Calculated properties

Eu2F8U (space group I4/mmm) by r2SCAN+U -> Eu-projected spin moment magnitude from a calculation with spin-orbit coupling 6.50 Bohr magnetons, U-projected spin moment magnitude from a calculation with spin-orbit coupling 2.16 Bohr magnetons, total spin moment M_spin with spin–orbit coupling (SOC) 15.85 μB per formula unit
CoLa5Sn2 (space group Pbam) by r²SCAN -> Co-projected spin moment magnitude from a calculation with spin-orbit coupling 0.58 Bohr magnetons
RaYCuFeO5 (space group P4mm) by r2SCAN+U -> Cu-projected spin moment magnitude from a calculation with spin-orbit coupling 0.49 Bohr magnetons, Fe-projected spin moment magnitude from a calculation with spin-orbit coupling 3.71 Bohr magnetons
Ir3La2NiP4 (space group P-4m2) by r²SCAN -> Ni-projected spin moment magnitude from a calculation with spin-orbit coupling 0.19 Bohr magnetons, Ir-projected spin moment magnitude from a calculation with spin-orbit coupling 0.03 Bohr magnetons, total spin moment M_spin with spin–orbit coupling (SOC) 0.26 μB per formula unit
CeNa3Se6U2 (space group C2/m) by r2SCAN+rVV10 -> Ce-projected spin moment magnitude from a calculation with spin-orbit coupling 1.09 Bohr magnetons, U-projected spin moment magnitude from a calculation with spin-orbit coupling 2.50 Bohr magnetons, total spin moment M_spin with spin–orbit coupling (SOC) 6.77 μB per formula unit
LiPaSe4Zr (space group Imma) by r2SCAN+rVV10 -> Pa-projected spin moment magnitude from a calculation with spin-orbit coupling 0.89 Bohr magnetons, Zr-projected spin moment magnitude from a calculation with spin-orbit coupling 0.42 Bohr magnetons, total spin moment M_spin with spin–orbit coupling (SOC) 1.88 μB per formula unit
Cl6CsK2Pu (space group R3) by r2SCAN+U -> Pu-projected spin moment magnitude from a calculation with spin-orbit coupling 4.56 Bohr magnetons, total spin moment M_spin with spin–orbit coupling (SOC) 4.85 μB per formula unit
FeSc4Te (space group C2/c) by r²SCAN -> Sc-projected spin moment magnitude from a calculation with spin-orbit coupling 0.30 Bohr magnetons, Fe-projected spin moment magnitude from a calculation with spin-orbit coupling 1.85 Bohr magnetons